crystal  system  theory  remark  ΔE<sub>seg</sub> (bulk Mo substitutional reference, negative = exothermic segregation) [eV]
Mg-decorated bcc Mo Σ3(110) twist GB  substituting on the most compressed Mo site, one solute atom per 0.84 nm²  r²SCAN  this method missed its lab check  0.17